Computed values

| crystal | space group | theory | average layer-to-layer distance [Å] |
|---|---|---|---|
| TaMoS3Se | Cm | r2SCAN+D3(BJ) | 6.127 |
| AgGeSeS2 | C2/m | r2SCAN+D3(BJ) | 9.915 |